LDA run on Mo2S2SeTe (P3m1, trigonal), neutral vacancy on the molybdenum sublattice (next to 3 S and 3 Se), 24-atom supercell, referenced to the pure elements (remark: doubtful: it includes the strain energy of another functional's geometry) finished: formation enthalpy = 5.81 eV
r²SCAN run on ZrAg (R-3m, rhombohedral), neutral antisite silver on the zirconium sublattice, 32-atom supercell, Zr-rich conditions finished: formation enthalpy = -0.43 eV